Computed values

With LDA, we obtain for PbClBr [P3m1] a volume of 30.6 Å³/atom.
Calculations on La3Pt6CuAu2 [C2/m] with HSE yield a computed band gap of 0.00 eV.
Calculations on MgFePt2 [P4/mmm] with EAM (force field) (remark: doubtful: it relaxed to a cell whose proportions differ from the given one's by over 8%) yield a lowest optical phonon at the zone centre (negative if imaginary) of 69.04 cm⁻¹.
With HSE, we obtain for YSc2InN4 [Cmmm] (remark: doubtful) a hole mass (harmonic mean over directions) of 0.486 m_e.
Calculations on SrCu [Cmcm] with r2SCAN+D4 yield a density of states within about 0.2 eV of the Fermi level of 0.543 states/eV per atom, a mean Fermi velocity of 5.592 10⁵ m/s, a Drude plasma energy (mean over directions) of 4.348 eV and a resistivity times mean free path, ρλ (mean over directions) of 16.62 10⁻¹⁶ Ω m².
With PET-OMat-S (machine-learned potential), we obtain for Ca4BiSe2I [I4/mmm] a lowest optical phonon at the zone centre (negative if imaginary) of 54.06 cm⁻¹.
With GGA-PBEsol, we obtain for KNa2Sc3Se6 [Cm] a hole mass (harmonic mean over directions) of 0.395 m_e, a shear modulus (Hill average) of 24.28 GPa, a Young's modulus (Hill average) of 61.66 GPa, a highest zone-centre vibration of the computed cell of 287.0 cm⁻¹, an energy of mixing from KScSe2 and NaScSe2 in the R3m structure of 10.25 meV/atom and a Poisson's ratio (Hill average) of 0.270.
With GGA-PBEsol, we obtain for Pt2PdGa [Fmmm] a bulk modulus of 223 GPa.
Calculations on CdIn2SiO6 [R-3] with B1WC yield a computed band gap of 2.53 eV.
With MACE-MPA-0 (machine-learned potential), we obtain for MgZn6Se5Te2 [R3m] a bulk modulus of 48 GPa.
With r²SCAN, we obtain for Cd6TiO8 [Fm-3m] (remark: doubtful) a mean electronic relative permittivity of 5.164 and a long-wavelength refractive index (mean over directions) of 2.272.
Calculations on Ag3NbSe3Te [R3m] with WC yield an energy of formation of -0.34 eV/atom.
Calculations on Ta2Nb2AsBi3 [Pmm2] with r²SCAN yield a lowest optical phonon at the zone centre (negative if imaginary) of 40.80 cm⁻¹.
Calculations on Cu2InGaS4 [I-4] (shear strain of +5.4% between the [001] and [110] directions) with HSE yield a computed band gap of 1.62 eV.
Calculations on Na2LiTaS4 [P-42m] with GGA-PBEsol yield a static permittivity of 3.5.
Calculations on H2HgNCl [Pmma] (under uniaxial strain of +0.5% in the [010] direction) with LDA (remark: without LO-TO splitting) yield a top optical phonon of 3114 cm-1.
With SOGGA11, we obtain for VNi [P4/mmm] a density of states within about 0.2 eV of the Fermi level of 1.064 states/eV per atom, a mean Fermi velocity of 3.248 10⁵ m/s, a shear modulus (Hill average) of 71.47 GPa, a Young's modulus (Hill average) of 188.0 GPa, an elastic constant C11 of 309.3 GPa and an elastic constant C12 of 78.18 GPa.
Calculations on SrZn2PtGe [I4mm] with r2SCAN+SOC yield a computed band gap of 0.00 eV.
Calculations on ScSi [Pnma] with MACE-MPA-0 (machine-learned potential) yield a volume of 18.0 Å³/atom.
Calculations on ZnSc4Zr [P4/mmm] with GGA-PBEsol yield a density of states within about 0.2 eV of the Fermi level of 1.312 states/eV per atom, a shear modulus (Hill average) of 37.30 GPa, a Young's modulus (Hill average) of 94.31 GPa, an elastic constant C11 of 113.1 GPa, an elastic constant C12 of 31.65 GPa and an elastic constant C13 of 54.03 GPa.
With LDA, we obtain for Cs2RbAsF6 [Fm-3m] an energy of formation of -2.92 eV/atom.
With GFN1-xTB (tight binding), we obtain for TiSi3C4 [P3m1] a mean electron mass of 1.76 m_e.
With MS0, we obtain for InAl3NSb3 [R3m] a density of states within about 0.2 eV of the Fermi level of 0.103 states/eV per atom.
Calculations on ordered Ba0.75Sr0.25O [Cmmm] with HSE yield a volume of 20.1 Å³/atom.
Calculations on Sr4GeTeI2 [P2/m] (-3% uniaxial strain along [100]) with r2SCAN-L yield an energy relative to the unstrained cell of 4.873 meV/atom and a uniaxial stress, positive in tension of -1.208 GPa.
With mBEEF, we obtain for ScRhZn3Cd [R3m] a hole mass (harmonic mean over directions) of 0.146 m_e.
With GGA-PBEsol, we obtain for LaMgZn2 [Amm2] an energy of formation of -0.18 eV/atom.
Calculations on Fe3Al [Fm-3m] (+2% biaxial strain in the (001) plane) with LDA (remark: doubtful: the run may have ended in a false, metastable or unconverged electronic or spin state) yield a volume of 10.8 Å³/atom.
Calculations on Sn2Si2CGe3 [Amm2] with HSE yield a volume of 21.5 Å³/atom.
Calculations on TaNbO2Br4I2 [Cm] with rVV10 yield an energy of formation of -1.63 eV/atom.
With r2SCAN+D3(BJ), we obtain for Li3NbSeTe3 [R3m] (remark: doubtful: it includes the strain energy of another functional's geometry) an energy of formation of -0.76 eV/atom.
With GGA-PBEsol, we obtain for TaVNbRu [P4mm] a density of states within about 0.2 eV of the Fermi level of 0.670 states/eV per atom, a mean Fermi velocity of 4.058 10⁵ m/s, a shear modulus (Hill average) of 84.56 GPa, a Young's modulus (Hill average) of 225.9 GPa, an elastic constant C11 of 347.2 GPa and an elastic constant C12 of 186.1 GPa.